DFT results

* Sc6Al2O (Fm-3m): PBEsol cell volume per atom 18.6 A^3/atom
* NbAg2 (P6/mmm): PET-OMat-S (machine-learned potential) cell volume per atom 17.5 A^3/atom
* ScAgTe2 (R3m): PBEsol cell volume per atom 28.1 A^3/atom
* Hf2TiAl3 (P63/mmc): MACE-MPA-0 (machine-learned potential) cell volume per atom 17.8 A^3/atom
* Ta12IrRh3 (Fm-3): PET-OMat-S (machine-learned potential) cell volume per atom 17.2 A^3/atom
* W4Mo2C3 (Cm): r2SCAN cell volume per atom 12.5 A^3/atom
* ScZn4Ga2 (P2/m): r2SCAN cell volume per atom 16.1 A^3/atom
* InAl8 (I4/mmm): SevenNet-0 (machine-learned potential) cell volume per atom 17.7 A^3/atom
* Ag3In2Sb2 (P-1): r2SCAN (remark: doubtful: the cells may differ in a second way, such as a distortion that only some of them made, so their differences needn't come from the stated change) cell volume per atom 24.2 A^3/atom
* CaCo2As2 (P4/nmm): MACE-MPA-0 (machine-learned potential) cell volume per atom 16.0 A^3/atom
* Co2PdCuO (P4/mmm): r2SCAN (remark: doubtful: the cell isn't fully relaxed) cell volume per atom 12.1 A^3/atom
* BaAg2SnTe3Se (P1): MACE-MPA-0 (machine-learned potential) cell volume per atom 33.8 A^3/atom
* Ca3LaPt2Si2 (Pm): r2SCAN cell volume per atom 24.8 A^3/atom
* CrRh2Te4 (C2/m): SevenNet-0 (machine-learned potential) cell volume per atom 23.6 A^3/atom
* Ni2ZnAl2 (P-3m1): PET-OMat-S (machine-learned potential) cell volume per atom 13.9 A^3/atom
* VSnO4 (Cmmm): PBEsol+U cell volume per atom 11.1 A^3/atom